Computed values

low-density amorphous InGaZnO$_4$ (5.24 g/cm³), O atom (bonded to 1 Ga and 2 Zn; 3.61 Å from the defect) at an O vacancy holding two H (charge +2; as one H on metal and a hydroxyl; the missing O was bonded to 1 In, 1 Ga and 1 Zn; nearest metals Ga at 1.6 Å, Zn at 2.0 Å, Zn at 3.0 Å, In at 3.0 Å and In at 3.6 Å) / HSE06 on r²SCAN geometries (remark: such values missed their lab check; a learned potential made the glass; the sign means little, as η is near 1) / ¹⁷O quadrupolar coupling constant C_Q: 4.73 MHz